Calculated properties

As substituting for Si at the B20 CoSi(001)/O-terminated α-quartz SiO2(0001) coincidence interface, solute coverage 1 atom per 1.54 nm², 8:7 coincidence cell, 0° rotation, SiO2 strained 2.9% and 1.8% by RPBE (remark: not checked against measurements; an idealized interface, with no sites tried inside the SiO2; the partner has distorted; the host has moments that may be an artifact; the interface was relaxed in a higher electronic state) → segregation energy from a substitutional site in bulk CoSi (negative if bound) (most stable site) -1.00 eV
Co substituting for Si at the coincidence interface of B20 CoSi(001) with Ta-terminated WC-type TaN(0001), substituting for Si 1.2 Å from the interface plane, one antisite atom per 1.54 nm², matched at 8:21 surface cells, rotated by 0°, TaN strained by -0.5% and -1.5% by r2SCAN (remark: not checked against measurements; an idealized interface, with no sites tried inside the TaN; the host has moments that may be an artifact; the interface was relaxed in a higher electronic state) → segregation energy from a substitutional site in bulk CoSi (negative if bound) -1.13 eV
B substituting for Si at the coincidence interface of B20 CoSi(001) with Ti-terminated TiN(111), one solute atom per 1.15 nm², matched at 6:15 surface cells, rotated by 0°, TiN strained by 1.5% and -2.4% by r2SCAN (remark: not checked against measurements; an idealized interface, with no sites tried inside the TiN; the host has moments that may be an artifact; the interface was relaxed in a higher electronic state) → segregation energy from a substitutional site in bulk CoSi (negative if bound) (most stable site) -1.21 eV
Cl substituting for Si at the coincidence interface of B20 CoSi(001) with Ti(0001), substituting on the most open Si site, one solute atom per 1.15 nm², matched at 6:15 surface cells, rotated by 0°, Ti strained by 3.4% and -0.5% by r2SCAN (remark: not checked against measurements; an idealized interface, with no sites tried inside the Ti; the partner has distorted; a lower structure may exist; a lower, rearranged form isn't counted; the host has moments that may be an artifact; the interface was relaxed in a higher electronic state; the solute relaxes over 1 Å off that site) → segregation energy from a substitutional site in bulk CoSi (negative if bound) -2.95 eV
Si substituting for Co at the coincidence interface of B20 CoSi(001) with Ru(0001), area per antisite 0.96 nm², commensurate at 5:15 surface cells, twist angle of 11.6°, in-plane strains of 2.5% and -1.4% in Ru by RPBE (remark: not checked against measurements; an idealized interface, with no sites tried inside the Ru; the interface was relaxed in a higher electronic state) → segregation energy from a substitutional site in bulk CoSi (negative if bound) (most stable site) -2.66 eV
Cl substituting for Co at the coincidence interface of B20 CoSi(001) with two sheets of graphene, one solute atom per 0.77 nm², matched at 4:15 surface cells, rotated by 15°, graphene strained by 0.8% and -3% by rev-vdW-DF2 (remark: not checked against measurements; an idealized interface, with no sites tried inside the graphene; the interface was relaxed in a higher electronic state; the solute relaxes over 1 Å off that site) → segregation energy from a substitutional site in bulk CoSi (negative if bound) (most stable site) -5.63 eV